Calculated properties

formula & space group & functional & result \\
\hline
CsYPuI6 & P312 & r2SCAN+U & 5p-projected electron count per I site in the occupied bands 5.4; band center ε_5p − E$_{VBM}$ of occupied I states -3.99 eV \\
Cs4TlI5 & I4 & r2SCAN+rVV10 & 5p-projected electron count per Cs site in the occupied bands 6.0; band center ε_5p − E$_{VBM}$ of occupied Cs states -7.22 eV; 6s-projected electron count per Tl site in the occupied bands 2.0; band center ε_6s − E$_{VBM}$ of occupied Tl states -3.70 eV; 6p-projected electron count per Tl site in the occupied bands 0.9; 5p-projected electron count per I site in the occupied bands 5.7 \\
cubic NiMnAs & F$\bar{4}$3m & r²SCAN & 4p-projected electron count per As site in the occupied bands 4.0; As 4p-band center vs. E$_F$ (occupied states) -4.29 eV \\
monoclinic C$_8$H$_3$ClN$_4$S$_4$ & P2$_1$/c & r2SCAN+rVV10 & 2p-projected electron count per C site in the occupied bands 2.4; band center ε_2p − E$_{VBM}$ of occupied C states -6.61 eV; 1s-projected electron count per H site in the occupied bands 0.6; band center ε_1s − E$_{VBM}$ of occupied H states -8.15 eV; 2p-projected electron count per N site in the occupied bands 3.1; band center ε_2p − E$_{VBM}$ of occupied N states -5.62 eV \\
rhombohedral N8 Na4 Sc1 U3 & R-3m & r²SCAN & 3d-projected electron count per Sc site in the occupied bands 1.3; band center ε_3d − E$_{VBM}$ of occupied Sc states -2.93 eV; 6d-projected electron count per U site in the occupied bands 1.9; band center ε_6d − E$_{VBM}$ of occupied U states -3.80 eV; 5f-projected electron count per U site in the occupied bands 2.6; band center ε_5f − E$_{VBM}$ of occupied U states -2.25 eV \\
rhombohedral Hf$_5$CN$_4$ & R$\bar{3}$m & r²SCAN & 5d-projected electron count per Hf site in the occupied bands 2.5; Hf 5d-band center vs. E$_F$ (occupied states) -4.69 eV; 2p-projected electron count per C site in the occupied bands 3.4; C 2p-band center vs. E$_F$ (occupied states) -3.96 eV; 2p-projected electron count per N site in the occupied bands 4.1; N 2p-band center vs. E$_F$ (occupied states) -5.81 eV \\
C2PN3Cl4 & Cmcm & r2SCAN+rVV10 & 2p-projected electron count per C site in the occupied bands 1.9; band center ε_2p − E$_{VBM}$ of occupied C states -5.55 eV; 3p-projected electron count per P site in the occupied bands 1.6; band center ε_3p − E$_{VBM}$ of occupied P states -6.15 eV; 2p-projected electron count per N site in the occupied bands 3.9; band center ε_2p − E$_{VBM}$ of occupied N states -3.18 eV \\
tetragonal AlInAg$_2$Pd$_2$Hf$_2$ & P$\bar{4}$m2 & r²SCAN & 5d-projected electron count per Hf site in the occupied bands 3.0; Hf 5d-band center vs. E$_F$ (occupied states) -2.64 eV; 4d-projected electron count per Pd site in the occupied bands 9.2; Pd 4d-band center vs. E$_F$ (occupied states) -3.63 eV; 4d-projected electron count per Ag site in the occupied bands 9.7; Ag 4d-band center vs. E$_F$ (occupied states) -5.84 eV \\
Mg2IrPd & P4/mmm & r²SCAN & 5d-projected electron count per Ir site in the occupied bands 8.6; Ir 5d-band center vs. E$_F$ (occupied states) -1.96 eV; 4d-projected electron count per Pd site in the occupied bands 9.6; Pd 4d-band center vs. E$_F$ (occupied states) -2.98 eV \\
orthorhombic InAu & Cmcm & r²SCAN & 5d-projected electron count per Au site in the occupied bands 9.6; Au 5d-band center vs. E$_F$ (occupied states) -4.90 eV; 5s-projected electron count per In site in the occupied bands 1.4; In 5s-band center vs. E$_F$ (occupied states) -5.15 eV; 5p-projected electron count per In site in the occupied bands 2.0; In 5p-band center vs. E$_F$ (occupied states) -3.87 eV \\
ScZn11Ga & C2/m & r²SCAN & 4p-projected electron count per Ga site in the occupied bands 3.6; Ga 4p-band center vs. E$_F$ (occupied states) -4.40 eV \\
BaCaAl$_{4}$O$_{8}$ & P-31m & r²SCAN & 5p-projected electron count per Ba site in the occupied bands 5.9; band center ε_5p − E$_{VBM}$ of occupied Ba states -10.34 eV; 3p-projected electron count per Al site in the occupied bands 0.7; band center ε_3p − E$_{VBM}$ of occupied Al states -3.06 eV; 2p-projected electron count per O site in the occupied bands 5.3; band center ε_2p − E$_{VBM}$ of occupied O states -1.95 eV \\